Simulation summary

Task: estimate the r²SCAN+rVV10 result for Ba2InAlTe5 (space group Cmc21).
Answer: √⟨u_a²⟩ of Al at 298 K 0.110 Å, rms displacement u_rms of Al along [010] at T = 298 K 0.127 Å, root-mean-square displacement of aluminum along the c axis at 298 K 0.116 Å, √⟨u_a²⟩ of Te at 298 K 0.123 Å, rms displacement u_rms of Te along [010] at T = 298 K 0.126 Å and root-mean-square displacement of tellurium along the c axis at 298 K 0.120 Å

Q: What does r2SCAN give for Mn2CoSb (space group Imm2)?
A: The √⟨u_a²⟩ of Mn at 298 K is 0.094 Å, the rms displacement u_rms of Mn along [010] at T = 298 K is 0.092 Å, the root-mean-square displacement of manganese along the c axis at 298 K is 0.095 Å, the √⟨u_a²⟩ of Co at 298 K is 0.164 Å, the rms displacement u_rms of Co along [010] at T = 298 K is 0.098 Å and the root-mean-square displacement of cobalt along the c axis at 298 K is 0.102 Å.

Q: What does r2SCAN give for Ba3B2N4 (space group P2_12_12_1)?
A: The √⟨u_a²⟩ of Ba at 298 K is 0.101 Å, the rms displacement u_rms of Ba along [010] at T = 298 K is 0.108 Å, the root-mean-square displacement of barium along the c axis at 298 K is 0.101 Å, the √⟨u_a²⟩ of B at 298 K is 0.100 Å, the rms displacement u_rms of B along [010] at T = 298 K is 0.103 Å and the root-mean-square displacement of boron along the c axis at 298 K is 0.098 Å.

Task: estimate the r²SCAN+rVV10 result for WO(P2O7) (space group C2/m).
Answer: √⟨u_a²⟩ of O at 298 K 0.106 Å, rms displacement u_rms of O along [010] at T = 298 K 0.100 Å and root-mean-square displacement of oxygen along the c axis at 298 K 0.097 Å

Task: estimate the r2SCAN result for LuAgSe2 (space group P2_12_12_1).
Answer: √⟨u_a²⟩ of Ag at 298 K 0.223 Å, rms displacement u_rms of Ag along [010] at T = 298 K 0.131 Å, root-mean-square displacement of silver along the c axis at 298 K 0.143 Å, √⟨u_a²⟩ of Lu at 298 K 0.093 Å, rms displacement u_rms of Lu along [010] at T = 298 K 0.103 Å and root-mean-square displacement of lutetium along the c axis at 298 K 0.097 Å

Q: What does r2SCAN give for AgCuPS4 (space group I-4)?
A: The root-mean-square displacement of sulfur along the c axis at 298 K is 0.148 Å and the S RMS displacement ⊥ c at 298 K is 0.124 Å.

Q: What does r²SCAN+rVV10 give for RbCuMnTe2 (space group I-4m2)?
A: The root-mean-square displacement of rubidium along the c axis at 298 K is 0.163 Å, the Rb RMS displacement ⊥ c at 298 K is 0.144 Å, the root-mean-square displacement of copper along the c axis at 298 K is 0.161 Å, the Cu RMS displacement ⊥ c at 298 K is 0.152 Å, the root-mean-square displacement of manganese along the c axis at 298 K is 0.128 Å and the Mn RMS displacement ⊥ c at 298 K is 0.123 Å.

Task: estimate the r²SCAN+rVV10 result for SiC2N6H12F6 (space group C2/m).
Answer: √⟨u_a²⟩ of Si at 298 K 0.121 Å, rms displacement u_rms of Si along [010] at T = 298 K 0.124 Å, root-mean-square displacement of silicon along the c axis at 298 K 0.156 Å, √⟨u_a²⟩ of C at 298 K 0.144 Å, rms displacement u_rms of C along [010] at T = 298 K 0.143 Å and root-mean-square displacement of carbon along the c axis at 298 K 0.150 Å